First-principles data

Compound; Space group; System; Method; Remark; Surface energy per unit area [J/m²]
(010)-oriented Al8CuRh2 surface; C2/m, #12; 20.4 Å thick film; OFR2; doubtful: it includes the strain energy of another functional's geometry; 1.1
(101)-oriented Al2BaGe2 surface; I4/mmm, #139; 8.1 Å thick film; r2SCAN meta-GGA; doubtful: it includes the strain energy of another functional's geometry; 0.7
(001)-oriented SnTe8Ti4 surface; F-43m, #216; 16.9 Å thick film; GGA-PBEsol; -; 0.3
SrHOBr; P63mc; (11-20) surface, 10.4 Å film; r2SCAN+D3(BJ); -; 0.5
(10-10)-oriented Ca3Ga3Ge2Pd surface; P-62m, #189; 17.9 Å thick film; WC; doubtful: it includes the strain energy of another functional's geometry; 1.0
Hf2TiC2; C2/m; (010) surface, 9.2 Å film; r2SCAN+SOC; doubtful: it includes the strain energy of another functional's geometry; 1.8
(10-10)-oriented Ag5Cu surface; P-3m1, #164; 12.3 Å thick film; HSE12s; doubtful: it includes the strain energy of another functional's geometry; 0.8
(110)-oriented As4Sc5Se surface; I4/m, #87; 12.1 Å thick film; r2SCAN+D3(BJ)-ATM; -; 1.4
(100)-oriented MgRh2Zn2 surface; P4/mbm, #127; 3.4 Å thick film; DFT-LDA; doubtful: it includes the strain energy of another functional's geometry; 1.6
(10-10)-oriented wurtzite BrLi surface; -; 7.2 Å thick film; PBEsol+D3; -; 0.3
(11-20)-oriented C2HfTi2 surface; R-3m, #166; 9.4 Å thick film; GGA-PBEsol; -; 3.0
Rh2NiAl4; R-3m; (0001) surface, 6.7 Å film; SevenNet-l3i5 (machine-learned potential); -; 1.3
Ti3Rh2Pd; P4/mmm; (110) surface, 8.2 Å film; rMS-RPBEl; doubtful: it includes the strain energy of another functional's geometry; 1.9
PtPd8; I4/mmm; (001) surface, 3.9 Å film; GGA-PBEsol; -; 2.0
(110)-oriented RuTa2 surface; P4/mmm, #123; 9.0 Å thick film; r2SCAN meta-GGA; -; 2.6
(100)-oriented Cd2Hg2Te5Zn surface; I-4m2, #119; 4.5 Å thick film; SevenNet-l3i5 (machine-learned potential); -; 0.1
(110)-oriented Ca3GaZn2 surface; P4/mmm, #123; 7.6 Å thick film; N12; doubtful: it includes the strain energy of another functional's geometry; 0.8
(100)-oriented MgNd2Ni2 surface; P4/mbm, #127; 3.7 Å thick film; GGA-PBEsol; -; 1.1
(001)-oriented Br3CdTl surface; Pnma, #62; 15.2 Å thick film; HISS; doubtful: it includes the strain energy of another functional's geometry; 0.1
(100)-oriented Al4Mo surface; I4/m, #87; 9.8 Å thick film; GGA-PBEsol; -; 2.0
Pb3Sn2SeTe4; I4/mmm; (100) surface, 8.9 Å film; MACE-MPA-0 (machine-learned potential); -; 0.2
Mg2GaAl2; P2/m; (100) surface, 13.0 Å film; r2SCAN+D3(BJ); doubtful: it includes the strain energy of another functional's geometry; 1.0
Nb4VGa3; I4/mcm; (101) surface, 11.1 Å film; HSE06 hybrid DFT; doubtful: it includes the strain energy of another functional's geometry; 2.4
TaNbSi; Fmmm; (110) surface, 6.6 Å film; PET-MAD-S 1.6 (machine-learned potential); -; 2.7